DFT results

formula; symmetry; method; result
KUO2(NO3)3; C2/c; r2SCAN; "EFG tensor eigenvalue V_zz for K -1.95 ×10²¹ V/m²; η_Q(K) 0.35; K quadrupolar coupling constant C_Q (absolute value) 2.85 MHz; highest-frequency K NQR line 1.45 MHz; EFG tensor eigenvalue V_zz for U 105 ×10²¹ V/m²; η_Q(U) 0.04"
ZrRe₂; P6₃/mmc, hexagonal; r2SCAN; "EFG tensor eigenvalue V_zz for Zr -0.81 ×10²¹ V/m²; η_Q(Zr) 0.00; Zr quadrupolar coupling constant C_Q (absolute value) 3.44 MHz; highest-frequency Zr NQR line 1.03 MHz"